A surface Ta atom (bonded to 3 N, and to C of the adsorbate; level with the adsorbate-free surface's top heavy atom) beside reacted HCOOH (split into CH2O (on Ta) and O (on Ta)) on bare θ-TaN(0001), ending in Ta (areal coverage of 1.12 per square nanometer) was studied in RPBE ΔSCF on r²SCAN+rVV10 geometries (remark: its lab check passed, but had no case like this; the surface is metastable, as it has a lower form; other products may be lower), where its EB(Ta 4f7/2) − EB(substrate Ta 4f7/2) equals -0.94 eV.